compound & system & theory & remark & E$_a$ relative to separately adsorbed reactants [eV] \\
\hline
reaction Ru(dmpd)2* + O* → Ru(CH3C(CH2)CHC(CH2)CH2)(dmpd)* + OH* on Ru(10-15) & dmpd: 2,4-dimethylpentadienyl & rev-vdW-DF2 & this method missed its lab check; a much lower path may exist & 2.16 \\
N$_2$H$_4$* + Cl* -> NH$_2$NH* + HCl* on Cu (111) & - & r2SCAN+rVV10//rev-vdW-DF2 & the same calculation in rev-vdW-DF2 missed its lab check; a lower minimum lies just before the saddle; the top lies below the separated reactants or products & 1.24 \\